rev-vdW-DF2 predicts that atomic O adsorbed on Ru(0001) precovered with 1.9 (MeCp) per nm² (1.59 nm² cell) has a minimum bond length from adsorbed-species oxygen to surface ruthenium of 1.99 Å.